Simulation summary

Q: What does MACE-MPA-0+D3(BJ) (machine-learned potential) give for Al₂BiLuO₆ [P4/mmm]?
A: The lowest q = 0 optical phonon frequency ν_opt (minus sign if imaginary) is -257.3 1/cm.

Q: What does GGA-PBE give for BaAlGe [P-6m2]?
A: The lowest q = 0 optical phonon frequency ν_opt (minus sign if imaginary) is 48.24 1/cm.

Task: estimate the GGA-PBE result for CuAu-ordered GaAlAs₂ [P4̄m2] (+1.5% biaxial strain in the (110) plane).
Answer: lowest q = 0 optical phonon frequency ν_opt (minus sign if imaginary) 87.48 1/cm

Task: estimate the PET-OMat-S (machine-learned potential) result for fluorite TiO2 [Fm-3m].
Answer: lowest q = 0 optical phonon frequency ν_opt (minus sign if imaginary) -50.35 1/cm

Q: What does PET-OMAD-S+D3(BJ) (machine-learned potential) give for HfSSe [P3m1] (+1.5% uniaxial strain along [1-100], other dimensions held)?
A: The lowest q = 0 optical phonon frequency ν_opt (minus sign if imaginary) is 112.0 1/cm.

Q: What does PW91 give for hexagonal diamond elemental silicon?
A: The lowest q = 0 optical phonon frequency ν_opt (minus sign if imaginary) is 103.6 1/cm.

Task: estimate the Tersoff (force field) result for ZnO (zinc monoxide) (-0.5% uniaxial strain along [11-20]).
Answer: lowest q = 0 optical phonon frequency ν_opt (minus sign if imaginary) 108.1 1/cm

Task: estimate the GGA-PBEsol result for a 2D form of CuSe (cupric selenide).
Answer: lowest q = 0 optical phonon frequency ν_opt (minus sign if imaginary) 118.7 1/cm

Q: What does GFN1-xTB (tight binding) give for CSi₅ [P3̄m1]?
A: The lowest q = 0 optical phonon frequency ν_opt (minus sign if imaginary) is -39.08 1/cm.

Task: estimate the PET-MAD-S 1.6 (machine-learned potential) result for AgK₂As [P6₃/mmc].
Answer: lowest q = 0 optical phonon frequency ν_opt (minus sign if imaginary) 35.58 1/cm

Q: What does PBE+D3(BJ) give for MoWSe₄ [P6̄m2] (-2.25% uniaxial strain along [0001], other dimensions held)?
A: The lowest q = 0 optical phonon frequency ν_opt (minus sign if imaginary) is 33.39 1/cm, the orientationally averaged electronic relative permittivity εr,∞ is 14.34 and the long-wavelength refractive index n∞ averaged over polarisation directions is 3.787.

Task: estimate the SevenNet-l3i5 (machine-learned potential) result for Mn3Ni3Ge2 [R-3m].
Answer: lowest q = 0 optical phonon frequency ν_opt (minus sign if imaginary) 92.54 1/cm

Q: What does MACE-MPA-0 (machine-learned potential) give for Ni₂Co₂SiGe₃ [Pm]?
A: The lowest q = 0 optical phonon frequency ν_opt (minus sign if imaginary) is 112.4 1/cm.

Task: estimate the GGA-PBEsol result for CrB-type CaSi [Cmcm] (at 2 GPa).
Answer: lowest q = 0 optical phonon frequency ν_opt (minus sign if imaginary) 157.6 1/cm

Q: What does DFT-LDA give for HfO₂ (hafnium dioxide) [P4₂/nmc]?
A: The lowest q = 0 optical phonon frequency ν_opt (minus sign if imaginary) is 109.3 1/cm, the orientationally averaged electronic relative permittivity εr,∞ is 5.170, the long-wavelength refractive index n∞ averaged over polarisation directions is 2.274 and the linear birefringence (e-ray index minus o-ray index) is -0.096.
As measured, HfO2 (phase not stated) has an electronic permittivity of 4 (from refractive index squared) and a refractive index of 1.95 (infrared).

Q: What does GGA-PBE give for hcp elemental cadmium (+2% biaxial strain in the (0001) plane)?
A: The lowest q = 0 optical phonon frequency ν_opt (minus sign if imaginary) is 34.02 1/cm.